{"formula": "IrCo2Al4", "sg": "Cmmm", "xc": "SCAN", "computed electronic band gap [eV]": 0.00}
{"formula": "Al₅Cu₃NiCo", "sg": "P4mm, tetragonal", "xc": "HSE06", "computed electronic band gap [eV]": 0.00}
{"formula": "AuPtCaSr", "sg": "F4̄3m, cubic", "case": "(110) face, 10.2 Å thick film", "xc": "HSE06", "computed electronic band gap [eV]": 0.00}
{"formula": "ordered Hf₀.₅ZrTi₀.₅CN", "sg": "C2/m, monoclinic", "xc": "HISS", "computed electronic band gap [eV]": 0.00}
{"formula": "RaCd2Sb2", "sg": "P-3m1", "case": "(11-20) surface, 12.0 Å film", "xc": "HISS+SOC", "computed electronic band gap [eV]": 0.95}
{"formula": "ordered Li₂TlAlSe₀.₅S₃.₅", "sg": "P1, triclinic", "xc": "HSE06", "computed electronic band gap [eV]": 2.95}
{"formula": "Co₄NbTi₅", "sg": "P4/mmm, tetragonal", "case": "(110) face, 6.3 Å thick film", "xc": "r2SCAN", "remark": "doubtful", "computed electronic band gap [eV]": 0.00}
{"formula": "WLuO₄", "sg": "C2/c, monoclinic", "xc": "HSE06", "computed electronic band gap [eV]": 0.00}
{"formula": "CuGe2As3", "sg": "Imm2", "case": "(010) surface, 5.9 Å film", "xc": "r2SCAN", "computed electronic band gap [eV]": 0.00}
{"formula": "Al₇Ta₆", "case": "(101̄1) slab, approximately 13 Å thick, with Ga on the outermost Al sites", "xc": "HISS", "computed electronic band gap [eV]": 0.00}
{"formula": "TaPt2SSe5", "sg": "Cm", "xc": "HSE06+D3(BJ)", "computed electronic band gap [eV]": 0.00}
{"formula": "MgIn2As2", "case": "(10-10) film, about 10 Å thick (on the ordered crystal's own axes)", "xc": "PBEsol", "computed electronic band gap [eV]": 0.00}
{"formula": "SnMn₂Sr₂O₈", "sg": "C2/m, monoclinic", "case": "(110) face, 5.2 Å thick film", "xc": "HSE06", "computed electronic band gap [eV]": 2.80}
{"formula": "Ag₂Pt₃", "case": "(0001) slab, approximately 12 Å thick, with Ru on the outermost Pt sites", "xc": "HSE06", "computed electronic band gap [eV]": 0.00}
{"formula": "Ni₈Co₄Mn", "sg": "C2/m, monoclinic", "case": "(100) face, 3.9 Å thick film", "xc": "HSE06", "computed electronic band gap [eV]": 0.00}
{"formula": "ZnCd₂SSe₂", "sg": "P3m1, trigonal", "case": "(112̄0) face, 4.1 Å thick film", "xc": "HSE06", "computed electronic band gap [eV]": 3.05}
{"formula": "Cs2Rb2OAt2", "sg": "I4/mmm", "case": "(100) surface, 14.2 Å film", "xc": "HSE06", "computed electronic band gap [eV]": 1.71}
{"formula": "Si₂N₂O", "sg": "Cmc2₁, orthorhombic", "xc": "B3LYP", "computed electronic band gap [eV]": 6.94}
{"formula": "Ca3Pd2Sn3", "sg": "C2/m", "case": "(010) surface, 6.9 Å film", "xc": "PBEsol", "computed electronic band gap [eV]": 0.00}
{"formula": "NbCs₂Br₂I₄", "sg": "C2/m, monoclinic", "case": "(110) face, 13.6 Å thick film", "xc": "r2SCAN", "computed electronic band gap [eV]": 0.00}
{"formula": "CoHfSi", "sg": "P4/nmm, tetragonal", "case": "(100) face, 7.4 Å thick film", "xc": "HISS", "computed electronic band gap [eV]": 0.00}
{"formula": "Rh2ZnIn5", "sg": "P42/m", "xc": "r²SCAN+rVV10", "computed electronic band gap [eV]": 0.00}
{"formula": "GaIrSc", "sg": "P6̄2m, hexagonal", "case": "(101̄0) face, 6.1 Å thick film", "xc": "HSE06", "computed electronic band gap [eV]": 0.00}
{"formula": "MnMg₃O₄", "sg": "I4/mmm, tetragonal", "case": "(100) face, 4.3 Å thick film", "xc": "PBEsol+DMFT", "remark": "not the ground state", "computed electronic band gap [eV]": 3.07}
{"formula": "H₃CdSI₃", "sg": "P1, triclinic", "xc": "r²SCAN+rVV10", "computed electronic band gap [eV]": 2.70}
{"formula": "Bi₂Sn₂Au₃", "sg": "C2/m, monoclinic", "case": "(110) face, 8.1 Å thick film", "xc": "HISS", "computed electronic band gap [eV]": 0.00}
{"formula": "Fr₂Se₃", "sg": "Cmc2₁, orthorhombic", "case": "(110) face, 13.0 Å thick film", "xc": "TASK", "computed electronic band gap [eV]": 1.93}
{"formula": "Co₂Fe₆N", "case": "(101) slab, thickness ≈ 8 Å, indices referred to the ordered cell, Cu substituted for the outermost Co", "xc": "HSE06", "computed electronic band gap [eV]": 0.00}
{"formula": "rock-salt ThC", "sg": "Fm3̄m, cubic", "case": "(001) face, 7.9 Å thick film", "xc": "rev-vdW-DF2", "computed electronic band gap [eV]": 0.00, "lab value": "bulk ThC (Fm-3m): band gap = 0 eV (a metal, no gap)"}
{"formula": "CoLaSb₂", "sg": "P4/nmm, tetragonal", "case": "(100) face, 8.7 Å thick film", "xc": "PBEsol+DMFT", "computed electronic band gap [eV]": 0.00}
{"formula": "MoTiV₂O₈", "sg": "Cmm2, orthorhombic", "case": "(010) face, 9.9 Å thick film", "xc": "HSE06", "computed electronic band gap [eV]": 0.00}
{"formula": "PtNi8", "sg": "I4/mmm", "case": "(101) surface, 12.8 Å film", "xc": "EV93", "computed electronic band gap [eV]": 0.00}